Calculated properties

Calculations on the band of the Si-H stretch of SiH3 bonded to Si (one mode per cell) at the reacting site after the step Si2H6(g) → Si2H5* + H* (at an adatom and the nearest rest atom (bare Si and bare Si)) on clean Si(111)-2×2 with adatoms (1.5 nm² cell) with rev-vdW-DF2 (remark: the product may have lower forms) yield a harmonic wavenumber of 2131 cm-1. With ωB97X-D3(BJ), we obtain for gaseous LaOBr (name: bromooxolanthanum) a harmonic wavenumber (mode 1 of 3 in ascending order) of 115 cm-1, a harmonic wavenumber (mode 2 of 3 in ascending order) of 232 cm-1 and a harmonic wavenumber (mode 3 of 3 in ascending order) of 820 cm-1.